Computed values

formula	space group	functional	result
BaPdAs2	Cmcm	r2SCAN	nearest-neighbour bond length d(Pd–As) 2.55 Å; nearest-neighbour bond length d(Ba–As) 3.41 Å
ScBa₂O₃F	I4mm	r2SCAN	nearest-neighbour bond length d(Sc–O) 2.02 Å; nearest-neighbour bond length d(Sc–F) 2.40 Å; nearest-neighbour bond length d(Ba–F) 2.66 Å; nearest-neighbour bond length d(Ba–O) 2.72 Å
CsLuCdTe3	Cmcm	r2SCAN+rVV10	nearest-neighbour bond length d(Cd–Te) 2.78 Å; nearest-neighbour bond length d(Lu–Te) 3.06 Å; nearest-neighbour bond length d(Cs–Te) 3.82 Å
Sn₃O₄	P4₂/mbc	r2SCAN	nearest-neighbour bond length d(Sn–O) 2.07 Å
Th3P4-type La₃S₄	-	r2SCAN	nearest-neighbour bond length d(La–S) 2.95 Å
MnBr₂·2H₂O	C2/m	r2SCAN+U+rVV10	nearest-neighbour bond length d(O–H) 0.97 Å; nearest-neighbour bond length d(Mn–O) 2.12 Å; nearest-neighbour bond length d(H–Br) 2.37 Å
ZrHf₂Ba₃O₉	P3̄m1	r2SCAN	nearest-neighbour bond length d(Hf–O) 2.09 Å; nearest-neighbour bond length d(Zr–O) 2.10 Å; nearest-neighbour bond length d(Ba–O) 2.96 Å
Ta₅As₄	I4/m	r2SCAN	nearest-neighbour bond length d(Ta–As) 2.63 Å
MoCl₃	P3̄1c	r2SCAN+U+rVV10	nearest-neighbour bond length d(Mo–Cl) 2.47 Å
Bi₂HoO₄Br	P4/mmm	r2SCAN	nearest-neighbour bond length d(Bi–O) 2.23 Å; nearest-neighbour bond length d(Ho–O) 2.37 Å; nearest-neighbour bond length d(Bi–Br) 3.48 Å
Mg₄Se₃S	Pm3̄m	r2SCAN	nearest-neighbour bond length d(Mg–S) 2.70 Å; nearest-neighbour bond length d(Mg–Se) 2.70 Å
GaCoMn₂	Imm2	r2SCAN	nearest-neighbour bond length d(Co–Ga) 2.51 Å; nearest-neighbour bond length d(Mn–Co) 2.53 Å; first-neighbor distance r(Mn–Mn) 2.58 Å